LaZn<sub>3</sub>Al(100) slab [I4mm], 8.6 Å thick film by MS0 (remark: doubtful: it includes the strain energy of another functional's geometry) → specific surface energy 1.2 J/m2
In<sub>2</sub>Al<sub>5</sub>P<sub>4</sub>As<sub>3</sub> [R3m], P<sub>Al</sub><sup>0</sup> (site 1 of 5), relative to the pure elements, supercell of 42 atoms by HSE06 (remark: doubtful: it includes the strain energy of another functional's geometry) → energy of formation 3.4 eV
AuCoO<sub>2</sub> [P6<sub>3</sub>/mmc], Mn<sub>Co</sub>, site fraction 1/8 by r2SCAN+rVV10 (remark: doubtful: the cell isn't fully relaxed) → calculated gap between the highest occupied and lowest unoccupied levels 0.000 eV
Sc2SbSe [Pnma] by LDA → near-Fermi-level density of states (DOS, window half-width ≈ 0.4 eV) 0.516 states/eV per atom
Zr<sub>3</sub>Ir<sub>2</sub>RhAl<sub>3</sub> [P31m] by r2SCAN → lattice constant a 7.068 Å, c 3.593 Å
RbTlS [P3m1], (11-20) surface, 4.3 Å film by r2SCAN → specific surface energy 0.2 J/m2
Sc<sub>4</sub>In<sub>3</sub>N<sub>7</sub> [Imm2] by HSE06 → calculated largest gap near E<sub>F</sub> 2.212 eV, calculated gap between the highest occupied and lowest unoccupied levels 2.212 eV
MoPd<sub>12</sub>(001) slab [Im-3], 11.0 Å thick film by TM (remark: doubtful: it includes the strain energy of another functional's geometry) → specific surface energy 2.2 J/m2
Cs<sub>2</sub>SrSn<sub>2</sub>Se<sub>4</sub> [C2/m] by HISS → calculated VBM–CBM gap 1.3 eV
Cs2IrPdO6 [P-3m1], neutral H interstitial, 30-atom cell by LDA (remark: not the ground state) → net μ<sub>spin</sub> per cell 7.92 Bohr magnetons, max. atomic spin moment m<sub>s</sub> 1.261 Bohr magnetons
LaPdGaAl<sub>2</sub> [Imm2] by LDA (remark: doubtful: it includes the strain energy of another functional's geometry) → formation enthalpy -0.7 eV atom⁻¹
Al<sub>2</sub>MoW<sub>4</sub> [R-3m] by HSE06 → cell volume per atom 16 A^3/atom
Co<sub>3</sub>InN [Pm-3m], Bi<sub>In</sub>, site fraction 1/7 by r2SCAN → near-Fermi-level density of states (DOS, window half-width ≈ 0.4 eV) 0.474 states/eV per atom, spin polarisation in the vicinity of the Fermi level -54.65 %, net μ<sub>spin</sub> per cell 23.32 Bohr magnetons, max. atomic spin moment m<sub>s</sub> 1.135 Bohr magnetons
VNbO4 [I41/a], (001) surface, 12.6 Å film by BEEF-vdW (remark: doubtful: it includes the strain energy of another functional's geometry) → specific surface energy 0.0 J/m2
Ca<sub>3</sub>Hg<sub>2</sub>P<sub>4</sub> [C2/m] by HSE06 (remark: doubtful: the gap is so narrow that the bands may be inverted) → reciprocal of the direction-averaged inverse hole effective mass 0.207 m₀
SrLaIr<sub>4</sub>Ge<sub>4</sub> [P4/mmm], Ir<sub>Ge</sub><sup>0</sup> (site 1 of 2), relative to the pure elements, supercell of 30 atoms by LDA (remark: doubtful: it includes the strain energy of another functional's geometry) → energy of formation 1.3 eV
AgGaP2S6 [C2] by r2SCAN+D3(BJ) → calculated VBM–CBM gap 1.3 eV
VW2Si6 [Immm], (010) surface, 11.7 Å film by PBEsol → mean NN distance 2.535 Å, film thickness t from the outermost nuclear positions 10.30 Å, shortest interatomic distance 2.465 Å
RbMnAs [P4/nmm], As<sub>Mn</sub><sup>0</sup>, relative to the pure elements, supercell of 24 atoms by r2SCAN (remark: doubtful: it includes the strain energy of another functional's geometry) → energy of formation 2.1 eV
CaNi<sub>4</sub>Ge<sub>6</sub> [I-42m] by PBEsol → near-Fermi-level density of states (DOS, window half-width ≈ 0.4 eV) 0.461 states/eV per atom
FePt<sub>2</sub> [I4/mmm] by rVV10 → total magnetic moment per atom 1.2 Bohr magnetons per atom
plutonium trihydride (PuH<sub>3</sub>) [P6<sub>3</sub>/mmc] by LDA (VWN) (remark: not the ground state) → near-Fermi-level density of states (DOS, window half-width ≈ 0.4 eV) 1.431 states/eV per atom, spin polarisation in the vicinity of the Fermi level 96.46 %, max. atomic spin moment m<sub>s</sub> 4.636 Bohr magnetons
Hf<sub>2</sub>IrCo<sub>2</sub>, slab cut parallel to the (100) plane, about 10 Å thick, orientation given in the ordered crystal's axes, with iron in place of the outermost cobalt by PBEsol+DMFT → calculated VBM–CBM gap 0.0 eV
LiBa<sub>2</sub>CuP<sub>2</sub>(11-20) slab [P-6m2], 6.4 Å thick film by HSE06 → electron affinity χ 2.1 eV